| Formula | Symmetry | Functional | Remark | Result |
|---|---|---|---|---|
| Pt₆VTa | Cmmm | rSCAN | - | electronic density of states near the Fermi level (within about 0.4 eV) 0.633 states/eV per atom; spin polarization near EF 27.53 %; maximum spin magnetic moment on a single atom 1.447 μB |
| SnAl₂Pt₉ | P3̄m1 | AM05 | doubtful: it includes the strain energy of another functional's geometry | ΔHf -0.6 eV per atom |